crystal & system & method & remark & result \\
\hline
4H-SiC & vanadium dopant on a C site, 4H crystal with 1E20 cm-3 defects of charge +3, V shifted off the k-type C site as in a vacancy-interstitial complex, carrier-phonon scattering omitted, orientation-averaged & PBEsol (partly with r2SCAN force constants) + T-matrix and Boltzmann transport & the same calculation in r2SCAN missed its lab check on dopants that give free carriers; the defect's scattering is probably a little low; from a small supercell, whose images affect the defect strongly & LTC at 300 K with the defect modelled solely by changes in interatomic force constants 140 W/(m·K) \\
monoclinic Ga2O3 & Al dopant on a Ga site, tetrahedral Ga site, neutral, 1e20 defects/cm³, axes b < c < a & PBEsol (partly with r2SCAN force constants) + T-matrix and Boltzmann transport & the same calculation in r2SCAN missed its lab check & lattice thermal conductivity along the a axis at 300 K 12.3 W/(m·K); κL along b at 300 K 20.3 W/(m·K); phonon thermal conductivity normal to the (001) plane at 300 K 16.1 W/(m·K) \\
aluminum nitride (AlN) & Sb dopant on an Al site, uncharged defects at 1E20/cm3, mean over crystal directions & HSE06 (partly with r2SCAN force constants) + T-matrix and Boltzmann transport & the same calculation in r2SCAN missed its lab check & κ_lat at 300 K with boundary scattering (L = 20 nm) 27.1 W/(m·K); κ_lat at 300 K with boundary scattering (L = 100 nm) 51.7 W/(m·K); κ_lat at 300 K with boundary scattering (L = 1000 nm) 72.4 W/(m·K) \\
sapphire (Al2O3) & Hf dopant on an Al site, +1 charge state, 1 × 10²⁰ defects per cm³, excluding scattering by free carriers, isotropic average & HSE06 (partly with r2SCAN force constants) + T-matrix and Boltzmann transport & the same calculation in r2SCAN missed its lab check on dopants that give free carriers; the defect's scattering is probably a little low; may not be converged in the phonon mesh & LTC at 300 K with the defect modelled solely by changes in interatomic force constants 32.4 W/(m·K) \\
magnesium oxide (MgO) & P dopant on a Mg site, defect charge +1, concentration 1e20 cm⁻³, carrier-phonon scattering not included & r2SCAN + T-matrix and Boltzmann transport & this method missed its lab check on dopants that give free carriers; the defect's scattering is probably a little low & κ_lat at 300 K with boundary scattering (L = 20 nm) 15.6 W/(m·K); κ_lat at 300 K with boundary scattering (L = 100 nm) 23.7 W/(m·K); κ_lat at 300 K with boundary scattering (L = 1000 nm) 31.8 W/(m·K) \\